Computed values

Cr on In's site in bixbyite In2O3 (space group Ia-3) (on the In site with 6 O neighbours at a mean 2.19 Å, net spin 2 μB at charge +1 and 3 μB at charge 0, in a metastable form at charge 0) was studied in hybrid DFT (HSE06) (remark: such values missed their lab check), where its E_rel (q = +1, from the q = 0 geometry) equals 1.01 eV, its Huang–Rhys factor in charge state +1, starting from the geometry of charge state 0 equals 20, its ħω_eff, charge state q = +1, along the +1/0 configuration coordinate equals 46 meV, its E_rel (q = 0, from the q = +1 geometry) equals 1.12 eV, its Huang–Rhys factor in charge state 0, starting from the geometry of charge state +1 equals 24 and its ħω_eff, charge state q = 0, along the +1/0 configuration coordinate equals 44 meV. Palladium at the hafnium position in monoclinic hafnium dioxide (space group #14) (spin magnetic moments of 1 and 0 μB in charge states -1 and -2, respectively, metastable in charge state -2) was studied in HISS (remark: a lower electronic state was found; such values missed their lab check), where its E_rel (q = -1, from the q = -2 geometry) equals 1.16 eV, its Huang–Rhys factor in charge state -1, starting from the geometry of charge state -2 equals 27, its ħω_eff, charge state q = -1, along the -1/-2 configuration coordinate equals 37 meV, its E_rel (q = -2, from the q = -1 geometry) equals 1.20 eV, its Huang–Rhys factor in charge state -2, starting from the geometry of charge state -1 equals 30 and its ħω_eff, charge state q = -2, along the -1/-2 configuration coordinate equals 34 meV.